r2SCAN+rVV10 run on Si(100)-(2×1):H with one H bonded to each Si of every dimer, gain peak (mostly the antisymmetric C-H stretch of CH3 bonded to N) in the infrared difference spectrum (after less before, reacting groups only, field normal to the surface, 20 cm-1 line width) of the step Si-H* + Hf(NEtMe)4 → Si-Hf(NEtMe)3* + HNEtMe, 1.2 nm² cell (remark: the product may have lower forms) finished: harmonic wavenumber = 3002 cm-1
PBEsol at r2SCAN's lattice run on beta-Si3N4, phosphorus-on-silicon substitution adjacent to an oxygen interstitial, charge -1, Cs symmetry, local vibrational mode: the 2nd highest of 2 found about its light atoms, mostly of atoms other than the defect's P and O, in a phonon gap (remark: its lab check passed, but had no case like this) finished: harmonic wavenumber = 795 cm-1
rev-vdW-DF2 run on SiO2(101) (α-cristobalite, 4.9 single silanols/nm²), band of the antisymmetric Si-Cl stretch of Cl bonded to Si (mixed with the skeletal bend at Si bonded to three Cl and O; 2 modes per cell) at the reacting site after the step Hf-O-H* + SiCl4 → Hf-O-SiCl3* + HCl (earlier: HfCl4 binds at O-H and loses Cl as HCl, then H2O replaces the grafted group's Cl with OH, releasing HCl (three times)), 1.6 nm² cell (remark: such values missed their lab check in r2SCAN+rVV10; the product may have lower forms) finished: harmonic wavenumber (intensity-weighted mean) = 579 cm-1
rev-vdW-DF2 run on hydroxylated monoclinic HfO2(001), with 7.6 bridging OH per nm², band of the bend of OH bonded to two Hf (the highest in wavenumber of 5 such; one mode per cell) at the reacting site after the step O-H* + HfCl4 → O-HfCl3* + HCl, 1.1 nm² cell (remark: such values missed their lab check in r2SCAN+rVV10; the product may have lower forms) finished: harmonic wavenumber = 1203 cm-1